With LAK on r2SCAN geometries, we obtain for a Ga atom (bonded to 4 O; 2.87 Å from the defect) at interstitial H (charge -1; as a hydroxyl; nearest metals Ga at 2.4 Å, In at 2.8 Å, Ga at 2.9 Å, Ga at 3.1 Å and Ga at 3.4 Å) in amorphous In-Ga-O with In:Ga = 1:2 (remark: such values missed their lab check; a learned potential made the glass; metals trap two of the electrons, and in HSE06 such forms are almost never as stable as charge +1) a gallium-71 quadrupolar coupling C_Q of -21.4 MHz. Calculations on a Ga atom (bonded to 5 O; 3.95 Å from the defect) (the higher in coupling of 2 such) at an O vacancy holding one H (charge -1; as H on metal; the missing O was bonded to 3 Ga; nearest metals Ga at 1.8 Å, Ga at 1.8 Å, Ga at 2.6 Å, Ga at 3.4 Å and Ga at 3.5 Å) in amorphous In-Ga-O with In:Ga = 1:5 with r2SCAN (remark: such values missed their lab check; a learned potential made the glass; metals trap two of the electrons, and in HSE06 such forms are almost never as stable as charge +1; includes a lasting rearrangement of the glass) yield a gallium-71 quadrupolar coupling C_Q of -12.3 MHz and a quadrupolar asymmetry of 0.44. With HSE06 on r2SCAN geometries, we obtain for a Ga atom (bonded to 5 O; 3.14 Å from the defect) at interstitial H (charge -1; as a hydroxyl; nearest metals In at 2.5 Å, In at 2.6 Å, In at 2.7 Å, Ga at 2.8 Å and Ga at 3.1 Å) in amorphous In-Ga-O with In:Ga = 2:1 (remark: such values missed their lab check; a learned potential made the glass; metals trap two of the electrons, and in HSE06 such forms are almost never as stable as charge +1; includes a lasting rearrangement of the glass) a gallium-71 quadrupolar coupling C_Q of 16.0 MHz. Calculations on a Ga atom (bonded to 5 O at 1.87 to 2.04 Å) in a-InGaZnO (In:Ga:Zn = 1:4:1) (no defects, quench #5) with r2SCAN with semicore states (remark: such values missed their lab check; a learned potential made the glass) yield a gallium-71 quadrupolar coupling C_Q of 4.1 MHz. With r2SCAN, we obtain for a Ga atom (bonded to 5 O; 3.90 Å from the defect) at an O vacancy holding two H (charge 0; as two H on metals; the missing O was bonded to 2 Ga and 1 Zn; nearest metals Ga at 1.7 Å, Ga at 1.9 Å, Zn at 2.0 Å, Zn at 3.0 Å and Ga at 3.1 Å) in amorphous Ga-Zn-O with Ga:Zn = 2:1 (remark: such values missed their lab check; a learned potential made the glass) a gallium-71 quadrupolar coupling C_Q of -13.8 MHz and a quadrupolar asymmetry of 0.84. With LAK on r2SCAN geometries, we obtain for a Ga atom (bonded to 5 O; 2.97 Å from the defect) at interstitial H (charge -1; as a hydroxyl; nearest metals Ga at 2.4 Å, Ga at 2.4 Å, Ga at 2.5 Å, Ga at 3.0 Å and Ga at 3.2 Å) in amorphous Ga2O3 (remark: such values missed their lab check; a learned potential made the glass; metals trap two of the electrons) a gallium-71 quadrupolar coupling C_Q of 23.7 MHz. Calculations on a Ga atom (bonded to 4 O; 3.36 Å from the defect) at interstitial H (charge +1; as a hydroxyl; nearest metals Ga at 2.4 Å, Ga at 2.5 Å, Ga at 2.9 Å, Ga at 3.1 Å and Zn at 3.3 Å) in amorphous Ga-Zn-O with Ga:Zn = 5:1 with HSE06 on r2SCAN geometries (remark: such values missed their lab check; a learned potential made the glass; the sign means little, as η is near 1) yield a gallium-71 quadrupolar coupling C_Q of 19.3 MHz. Calculations on a Ga atom (bonded to 4 O; 3.58 Å from the defect) at interstitial H (charge -1; as a hydroxyl; nearest metals Ga at 2.4 Å, Ga at 2.8 Å, Zn at 2.8 Å, In at 2.9 Å and In at 3.1 Å) in a-InGaZnO (In:Ga:Zn = 2:3:1) with HSE06 on r2SCAN geometries (remark: such values missed their lab check; a learned potential made the glass; it may ionize in a larger cell; metals trap two of the electrons, and in HSE06 such forms are almost never as stable as charge +1; includes a lasting rearrangement of the glass) yield a gallium-71 quadrupolar coupling C_Q of -13.5 MHz. With r2SCAN, we obtain for a Ga atom (bonded to 4 O; 2.47 Å from the defect) at an O vacancy holding two H (charge +2; as one H on metal and a hydroxyl; the missing O was bonded to 1 In, 1 Ga and 1 Zn; nearest metals Zn at 1.9 Å, Ga at 2.1 Å, In at 2.9 Å, Ga at 3.3 Å and Ga at 3.3 Å) in a-InGaZnO (In:Ga:Zn = 1:2:1) (remark: such values missed their lab check; a learned potential made the glass) a gallium-71 quadrupolar coupling C_Q of -21.6 MHz and a quadrupolar asymmetry of 0.88. With LAK on r2SCAN geometries, we obtain for a Ga atom (bonded to 4 O; 3.87 Å from the defect) at interstitial H (charge +1; as a hydroxyl; nearest metals In at 2.4 Å, Ga at 2.4 Å, Ga at 2.5 Å, In at 2.6 Å and In at 3.8 Å) in amorphous In-Ga-O with In:Ga = 1:1 (remark: such values missed their lab check; a learned potential made the glass) a gallium-71 quadrupolar coupling C_Q of 16.5 MHz. With r2SCAN, we obtain for a Ga atom (bonded to 5 O; 2.98 Å from the defect) at interstitial H (charge -1; as a hydroxyl; nearest metals Zn at 2.5 Å, Zn at 2.6 Å, Zn at 3.0 Å, Ga at 3.0 Å and Zn at 3.2 Å) in amorphous Ga-Zn oxide (Ga:Zn = 1:1) (remark: such values missed their lab check; a learned potential made the glass; metals trap two of the electrons) a gallium-71 quadrupolar coupling C_Q of 21.4 MHz and a quadrupolar asymmetry of 0.20.